| crystal | space group | system | theory | remark | result |
|---|---|---|---|---|---|
| monoclinic HfO2 | #14 | Sc dopant on a Hf site next to a Sc dopant on a Hf site (Sc_Hf–Sc_Hf) | HSE | the host may rearrange around Sc_Hf–Sc_Hf(+2); the host may rearrange around Sc_Hf(+1) | E_bind (Sc_Hf^{+} + Sc_Hf^{+} → (Sc_Hf–Sc_Hf)^{2+}, isolated defects minus complex) 1.36 eV |
| anatase (TiO2) | - | H interstitial defect next to a Mg dopant on a Ti site (H_i–Mg_Ti) | r²SCAN | the host may rearrange around Mg_Ti–H_i(+2); the host may rearrange around Mg_Ti(+1) | E_bind (Mg_Ti^{+} + H_i^{+} → (Mg_Ti–H_i)^{2+}, isolated defects minus complex) 0.17 eV |
| beta-Ga2O3 | - | vacancy on the Ga sublattice next to a Ge dopant on a Ga site (V_Ga–Ge_Ga) | HSE | the host may rearrange around Ge_Ga–v_Ga(+1); v_Ga can rearrange into a lower defect | E_bind (Ge_Ga^{+} + V_Ga^{0} → (Ge_Ga–V_Ga)^{+}, isolated defects minus complex) 0.01 eV |
| quartz (SiO2) | #154 | Hf dopant on a Si site next to a Hf dopant on a Si site (Hf_Si–Hf_Si) | r²SCAN | - | E_bind (Hf_Si^{0} + Hf_Si^{0} → (Hf_Si–Hf_Si)^{0}, isolated defects minus complex) -0.24 eV; E_bind (Hf_Si^{-} + Hf_Si^{0} → (Hf_Si–Hf_Si)^{-}, isolated defects minus complex) 0.38 eV |
| c-Si | - | substitutional S atom next to a substitutional Au atom (S_Si–Au_Si) | HSE | - | E_bind (Au_Si^{0} + S_Si^{+} → (Au_Si–S_Si)^{+}, isolated defects minus complex) 1.81 eV; E_bind (Au_Si^{-} + S_Si^{+} → (Au_Si–S_Si)^{0}, isolated defects minus complex) 1.96 eV; E_bind (Au_Si^{-} + S_Si^{0} → (Au_Si–S_Si)^{-}, isolated defects minus complex) 1.89 eV |
| monoclinic ZrHfO4 | #7 | vacancy on the Hf sublattice next to a Si dopant on a Hf site (V_Hf–Si_Hf), alloy with ordered site occupancy | HSE | the host may rearrange around Si_Hf–v_Hf(-1); the host may rearrange around v_Hf(-1); v_Hf can rearrange into a lower defect | E_bind (Si_Hf^{0} + V_Hf^{-} → (Si_Hf–V_Hf)^{-}, isolated defects minus complex) 1.06 eV |
| alpha-Al2O3 | R-3c | C on Al's site next to Ge on Al's site | r²SCAN | C_Al–Ge_Al(-6) has rearranged away from the named sites; some electrons of C_Al–Ge_Al(-6) may be the host's own; C_Al–Ge_Al(-6) may not be converged; the host may rearrange around C_Al(-3); some electrons of Ge_Al(-3) may be the host's own | E_bind (C_Al^{3-} + Ge_Al^{3-} → (C_Al–Ge_Al)^{6-}, isolated defects minus complex) 1.67 eV |
| wurtzite GaN | - | Mg dopant on a Ga site next to a C dopant on a Ga site (Mg_Ga–C_Ga) | HSE | - | E_bind (Fermi energy at the valence band edge, isolated defects minus complex) 1.31 eV; E_bind (Fermi energy at mid-gap, isolated defects minus complex) 0.66 eV; E_bind (Fermi energy at the conduction band edge, isolated defects minus complex) 0.66 eV; E_bind (neutral defects, isolated defects minus complex) 3.73 eV |
| monoclinic ZrO2 | - | Sr dopant on a Zr site next to a La dopant on a Zr site (Sr_Zr–La_Zr) | PBE0 | - | E_bind (La_Zr^{-} + Sr_Zr^{2-} → (La_Zr–Sr_Zr)^{3-}, isolated defects minus complex) -0.18 eV |
| diamond-cubic Ge | - | substitutional In atom next to a substitutional As atom (In_Ge–As_Ge) | HSE | - | E_bind (As_Ge^{+} + In_Ge^{-} → (As_Ge–In_Ge)^{0}, isolated defects minus complex) 0.62 eV |
| cubic Y2O3 | Ia-3 | Si on Y's site next to Si on Y's site | r²SCAN | the host may rearrange around Si_Y–Si_Y(0) | E_bind (Si_Y^{-} + Si_Y^{+} → (Si_Y–Si_Y)^{0}, isolated defects minus complex) 1.03 eV |
| zircon-type HfSiO4 | - | vacancy on the O sublattice next to a Ti dopant on a Hf site (V_O–Ti_Hf) | HSE | some electrons of Ti_Hf–v_O(-3) may be the host's own; some electrons of v_O(-3) may be the host's own | E_bind (Fermi energy at the conduction band edge, isolated defects minus complex) -1.14 eV |